Cu₂Ca₂As₃ in Cmcm | DFT (r2SCAN) | average volume per atom: 20 Å³/atom
Tc₃LaO₁₂ in R3c | DFT (r2SCAN) | average volume per atom: 20 Å³/atom